Computed values

* *SiH₄ → *SiH₃ + *H on Mo(110) predosed with fluorine to 7.1 atoms nm⁻², 1.12 nm² cell: harmonic transition-state theory on rev-vdW-DF2 (remark: this method missed its lab check on clean surfaces' barriers; the layer rearranges into a higher form than its reference, and a lower one may exist) log10(reaction probability per collision from the gas) at 300 °C, site blocking by the layer ignored 0.0
* reaction O2* → 2 O* on Ru(0001) precovered with 2.9 tmm per nm², 1.02 nm² cell, tmm: trimethylenemethane: harmonic transition-state theory on r2SCAN+rVV10//rev-vdW-DF2 (remark: the same calculation in rev-vdW-DF2 missed its lab check on clean surfaces' barriers; any barrier to entering the layer is left out; no saddle, as the path falls straight to the products) log10(reaction probability per collision from the gas) at 300 °C, site blocking by the layer ignored 0.0
* O₂(a) → 2 O(a) over Rh(111) predosed with O to 6.0 atoms/nm², 1.01 nm² cell: harmonic transition-state theory on rev-vdW-DF2 (remark: this method missed its lab check on clean surfaces' barriers; any barrier to entering the layer is left out) log10(reaction probability per collision from the gas) at 300 °C, site blocking by the layer ignored 0.0
* the reaction N2H4* → NH2NH* + H* on Ir(111) precovered with 13.6 F per nm², 1.03 nm² cell: harmonic transition-state theory on RPBE//rev-vdW-DF2 (remark: any barrier to entering the layer is left out) log10(reaction probability per collision from the gas) at 300 °C, site blocking by the layer ignored 0.0